First-principles data

Compound & System & Method & Remark & Result \\
\hline
a-Si$_3$N$_4$ surface bearing 4.3 NH$_2$ groups and 4.3 NH groups per nm² & reaction C5H7O2* + H2 → Hacac + H* at a full inhibitor layer of acetylacetone (enol) (bound by Hacac + NH2* → C5H7O2* + NH3; 3.4 per nm²), 1.16 nm² cell & HSE06-D3(BJ)//r²SCAN+rVV10 & r2SCAN+rVV10 missed its lab check on layers' densities and losses; a higher saddle may lie on the way; its edge-sharing tetrahedra may be unusually reactive; one patch of a glass that a learned potential made; the slab has a lower form & activation barrier (from the adsorbed state) 2.06 eV; transition-state energy (relative to the separated reactants) 1.97 eV \\
NH$_2$/H-terminated Si(100)-(2×1) (one of each per dimer, all NH$_2$ on one side of the row) & etch step (*Si)2(*SiH)Si(NH2) + H2O(g) + H2O(g) → (*Si)(*SiH)Si(NH2)(OH) + *SiH + H2O(g) (H2O breaking the Si-Si back bond, with a second H2O as the proton's relay), 1.18 nm² cell & r²SCAN+rVV10 & this method missed its lab check on barriers & activation barrier (from the adsorbed state) 1.84 eV; transition-state energy (relative to the separated reactants) 0.66 eV; reverse barrier (from the adsorbed products) 1.56 eV \\
amorphous Si2N2O with 1.7 NH2, 3.4 OH and 3.4 NH per nm² & reaction NH2* + aniline → NHPh* + NH3, 1.18 nm² cell & HSE06-D3(BJ)//r²SCAN+rVV10 & r2SCAN+rVV10 missed its lab check on barriers; a lower path may exist; its edge-sharing tetrahedra may be unusually reactive; one patch of a glass that a learned potential made; the slab has a lower form & activation barrier (from the adsorbed state) 1.65 eV; transition-state energy (relative to the separated reactants) 0.75 eV \\
clean strained-Ge (001) surface (2×1, −1.5% in-plane strain) & reaction SiHCl3(g) → SiHCl2* + Cl* (dissociative adsorption; the two halves go to the two atoms of one dimer) at whichever two nearby dimer atoms give the lowest path (bare Ge and bare Ge), 2.48 nm² cell & HSE06-D3(BJ)//r²SCAN+rVV10 & r2SCAN+rVV10 missed its lab check on barriers & activation barrier (from the adsorbed state) 0.38 eV; transition-state energy (relative to the separated reactants) -0.16 eV; reverse barrier 1.68 eV; overall barrier (largest rise from any state to a later one) 0.38 eV \\